According to r2SCAN+D3(BJ)-ATM, a neutral La-on-Y antisite in La2YLuO6 (P21/c) (40-atom cell, from the pure elements) has a formation enthalpy of 1.33 eV.
According to DFT (PBEsol), a neutral Zn-on-Al antisite in CaZnAl (C2/m) (36-atom cell, from the pure elements) has a formation enthalpy of 0.10 eV.
According to HSE06+D3(BJ), the N_i^{0} defect in ordered NbS0.5Se1.5 (P-6m2) (36-atom cell, from the pure elements) (remark: doubtful: it includes the strain energy of another functional's geometry) has a formation enthalpy of 0.84 eV.
According to hybrid DFT (HSE06), the Se_Pb^{0} defect (site 2 of 2) in Pb3SSe2 (C2/c) (36-atom cell, from the pure elements) has a formation enthalpy of 2.28 eV.
At the DFT (r2SCAN) level, the Va_Ca^{0} defect in CaZn2AlSi (I-4m2) (25-atom cell, from the pure elements) shows a formation enthalpy of 2.93 eV.
At the MACE-MPA-0 (machine-learned potential) level, the Va_Te^{0} defect (next to 3 Sb) in a sheet of ScSbSe2Te (30-atom cell, from the pure elements) shows a formation enthalpy of 1.31 eV.
At the DFT (r2SCAN) level, the Te_Se^{0} defect in ordered CaTe0.75Se0.25 (Pm-3m) (32-atom cell, from the pure elements) shows a formation enthalpy of 0.45 eV.
At the DFT (PBEsol) level, the Va_O^{0} defect (site 1 of 2) in Mg2FeTaO6 (R3) (40-atom cell, from the pure elements) (remark: not the ground state) shows a formation enthalpy of 4.83 eV.
At the DFT (PBEsol) level, the Va_F^{0} defect (site 1 of 3) in CsSnF3 (Pnma) (40-atom cell, from the pure elements) shows a formation enthalpy of 4.99 eV.
According to DFT (PBEsol), the Va_N^{0} defect (site 6 of 6) in Zr4TiNbN6 (P3m1) (48-atom cell, from the pure elements) has a formation enthalpy of 3.37 eV.
At the DFT (PBEsol) level, the Va_Y^{0} defect (site 3 of 3) in Y3Sc2In2N7 (Imm2) (28-atom cell, from the pure elements) (remark: doubtful) shows a formation enthalpy of 8.91 eV.
At the PET-OMat-S (machine-learned potential) level, the Va_La^{0} defect (14-fold site) in La5Zn2Sn (I4/mcm) (32-atom cell, from the pure elements) shows a formation enthalpy of 1.26 eV.
According to r2SCAN+rVV10, the S_Se^{0} defect (site 2 of 3) in ordered GeS0.25Se0.75 (P21/m) (32-atom cell, from the pure elements) has a formation enthalpy of -0.23 eV.
At the PET-OMat-S (machine-learned potential) level, the Va_Sb^{0} defect (site 2 of 2) in Ca8Sb5Te (I-4) (28-atom cell, from the pure elements) shows a formation enthalpy of 1.75 eV.
At the hybrid DFT (HSE06) level, the Va_Rh^{0} defect in YTi2Rh2 (I4/mmm) (25-atom cell, from the pure elements) (remark: doubtful: it includes the strain energy of another functional's geometry) shows a formation enthalpy of 3.95 eV.
According to DFT (r2SCAN), the Va_S^{0} defect in Ti6CoS2 (P31m) (27-atom cell, from the pure elements) has a formation enthalpy of 5.16 eV.
At the DFT (PBEsol) level, the Au_Ta^{0} defect in Hf2TaAu (P4/mmm) (32-atom cell, from the pure elements) (remark: doubtful: it relaxed to a cell whose proportions differ from the given one's by over 8%) shows a formation enthalpy of -0.69 eV.
At the hybrid DFT (HSE06) level, the Rh_Pt^{0} defect in MoRh4Pt4 (I4/mmm) (27-atom cell, from the pure elements) (remark: doubtful: it includes the strain energy of another functional's geometry) shows a formation enthalpy of -0.01 eV.
At the PET-OMat-S (machine-learned potential) level, the Va_Nb^{0} defect (site 1 of 4) in ordered Ta0.125Nb0.875P (Cmm2) (32-atom cell, from the pure elements) shows a formation enthalpy of 3.79 eV.
According to hybrid DFT (HSE06), the O_i^{0} defect in W2MnB2 (P4/mbm) (30-atom cell, from the pure elements) (remark: not the ground state; doubtful: it includes the strain energy of another functional's geometry) has a formation enthalpy of 2.63 eV.
According to DFT (r2SCAN), the Va_W^{0} defect (next to 8 Al and 4 Cu) in W3MoCu2Al10 (P4/mmm) (32-atom cell, from the pure elements) has a formation enthalpy of 1.99 eV.
At the hybrid DFT (HSE06) level, the P_As^{0} defect in InAl3P3As (C2) (48-atom cell, from the pure elements) (remark: doubtful: it includes the strain energy of another functional's geometry) shows a formation enthalpy of -0.25 eV.
According to DFT (r2SCAN), the Li_i^{0} defect in ordered ZnSe0.8Te0.2 (Imm2) (30-atom cell, from the pure elements) has a formation enthalpy of 0.77 eV.
At the DFT (r2SCAN) level, the Va_As^{0} defect in In7P2As2Sb3 (I-4m2) (28-atom cell, from the pure elements) shows a formation enthalpy of 2.23 eV.